DFT results

clean dimer-reconstructed Si(001)-2×1, four dimers per supercell, reaction AsH3(g) → AsH2* + H* (dissociative adsorption) at the two atoms of one dimer (bare Si and bare Si), 1.18 nm² cell | transition-state theory on rev-vdW-DF2//r2SCAN+rVV10 (remark: r2SCAN+rVV10 missed its lab check on barriers) | lg(k/s⁻¹), adsorbed state → TS, at 800 °C 10.3 | lg(k/s⁻¹), adsorbed state → TS, at 1000 °C 10.7
α-cristobalite SiO2(101) with 4.9 single silanols per nm², reaction Mg-O-H* + HfCl4 → Mg-O-HfCl3* + HCl (next cycle's ligand exchange; following O-H* + MgCp2 → O-Mg(C5H5)* + CpH and then O-Mg(C5H5)* + H2O → O-Mg(OH)* + CpH; the grafted Mg is bonded to two O and one OH of the surface), 1.63 nm² cell | transition-state theory on ωB97M-V//r2SCAN+rVV10 (remark: r2SCAN+rVV10 missed its lab check on barriers; other bonds change too; the products lie above the transition state; the reference surface relaxed to a lower form) | lg(k/s⁻¹), adsorbed state → TS, at 100 °C -12.9 | lg(k/s⁻¹), adsorbed state → TS, at 200 °C -7.3 | lg(k/s⁻¹), adsorbed state → TS, at 300 °C -3.7 | lg(k/s⁻¹), adsorbed state → TS, at 400 °C -1.1
4H-SiC(0001) slab with the remaining surface sites capped by H atoms, reaction SiH3* + H* → SiH2* + H2(g) (elimination from an adsorbed fragment; the group's H leaves with the other site's H, and its Si atom bonds to that site) at two neighbouring top atoms (Si-SiH3 and Si-H), 0.98 nm² cell | transition-state theory on r2SCAN+rVV10 (remark: not checked against measurements) | common logarithm of the barrier-crossing rate coefficient in s⁻¹ at 1100 °C 1.7 | common logarithm of the barrier-crossing rate coefficient in s⁻¹ at 1350 °C 3.4 | common logarithm of the barrier-crossing rate coefficient in s⁻¹ at 1600 °C 4.7
clean Si(001)-2×1, reaction GeH4(g) → GeH3* + H* (dissociative adsorption) at the two atoms of one dimer (bare Ge and bare Ge), 2.36 nm² cell | transition-state theory on rev-vdW-DF2//r2SCAN+rVV10 (remark: r2SCAN+rVV10 missed its lab check on barriers) | lg(k/s⁻¹), adsorbed state → TS, at 800 °C 9.5 | lg(k/s⁻¹), adsorbed state → TS, at 1000 °C 9.9